HSEsol run on ScAu5 (F-43m, cubic) finished: average DOS within approximately ±0.2 eV of the Fermi level = 0.516 states/eV per atom